We ran HSE06 hybrid DFT on a (11-20) film of intermetallic Co2Ni7 (~8 Å slab cut parallel to the {211} planes of the cubic parent structure) and found that its average DOS within approximately ±0.2 eV of the Fermi level is 0.171 states/eV per atom, its electron spin polarization in an energy window around EF is 15.81 % and its largest atomic spin magnetic moment is 2.091 μB. When a tetragonal intermetallic CaAu4Cd2(100) slab in I4/mmm (film 3.5 angstroms in thickness) is calculated with HSE06 hybrid DFT (remark: doubtful), the average DOS within approximately ±0.2 eV of the Fermi level is 0.414 states/eV per atom. When a rhombohedral intermetallic MgLa3Zn4(10-10) slab in R-3m (film 7.3 angstroms in thickness) is calculated with MS1, the average DOS within approximately ±0.2 eV of the Fermi level is 0.918 states/eV per atom. We ran DFT (PBEsol) on a (100) film of cobalt silicide Co3Si (roughly 8 Å in thickness, outermost Co sites occupied by Fe) and found that its average DOS within approximately ±0.2 eV of the Fermi level is 1.156 states/eV per atom and its electron spin polarization in an energy window around EF is -48.32 %. We ran HSE06 hybrid DFT on a monoclinic intermetallic CoCu3(010) slab in C2/m (film 4.9 angstroms in thickness) and found that its average DOS within approximately ±0.2 eV of the Fermi level is 0.338 states/eV per atom and its largest atomic spin magnetic moment is 2.021 μB. We ran r2SCAN meta-GGA on a (110) film of intermetallic PdSn (roughly 10 Å in thickness, outermost Sn sites occupied by Ge) and found that its average DOS within approximately ±0.2 eV of the Fermi level is 0.372 states/eV per atom. When a tetragonal intermetallic Zr2FeIn(110) slab in P4/mmm (film 11.1 angstroms in thickness) is calculated with r2SCAN meta-GGA, the average DOS within approximately ±0.2 eV of the Fermi level is 0.644 states/eV per atom, the electron spin polarization in an energy window around EF is 12.31 % and the largest atomic spin magnetic moment is 2.244 μB. When a tetragonal intermetallic La4Y4Sc(100) slab in I4/mmm (film 10.6 angstroms in thickness) is calculated with HSE06 hybrid DFT, the average DOS within approximately ±0.2 eV of the Fermi level is 1.349 states/eV per atom. When the (001) surface of Hf4NbN4 in I4/m (4.5 Å film) is calculated with DFT (PBEsol), the average DOS within approximately ±0.2 eV of the Fermi level is 0.602 states/eV per atom. We ran HSE06 hybrid DFT on a tetragonal intermetallic Sc5PdGa4(101) slab in P4/mmm (film 13.0 angstroms in thickness) and found that its average DOS within approximately ±0.2 eV of the Fermi level is 0.452 states/eV per atom. We ran BEEF-vdW on tetragonal hafnium titanium niobium nitride Hf2TiNbN4 in I-4m2 and found that its average DOS within approximately ±0.2 eV of the Fermi level is 0.436 states/eV per atom. We ran r2SCAN meta-GGA on a hexagonal intermetallic HfIrIn(10-10) slab in P-62m (film 8.8 angstroms in thickness) and found that its average DOS within approximately ±0.2 eV of the Fermi level is 0.467 states/eV per atom. When a hexagonal Rh2Zn4GeSi(11-20) slab in P-6m2 (film 6.1 angstroms in thickness) is calculated with r²SCAN+SOC (remark: doubtful: the cells may differ in a second way, such as a distortion that only some of them made, so their differences needn't come from the stated change), the average DOS within approximately ±0.2 eV of the Fermi level is 0.433 states/eV per atom. When hexagonal intermetallic Co3Pd in P63/mmc is calculated with HSE06 hybrid DFT, the average DOS within approximately ±0.2 eV of the Fermi level is 0.347 states/eV per atom, the electron spin polarization in an energy window around EF is -45.87 % and the largest atomic spin magnetic moment is 2.178 μB. When the (101) surface of La2Sc4Ge3O2 in I4/mmm (12.6 Å film) is calculated with optPBE-vdW, the average DOS within approximately ±0.2 eV of the Fermi level is 0.712 states/eV per atom. We ran rev-vdW-DF2 on a triclinic intermetallic Sr3Zn3Ga(010) slab in P-1 (film 11.1 angstroms in thickness) and found that its average DOS within approximately ±0.2 eV of the Fermi level is 0.720 states/eV per atom.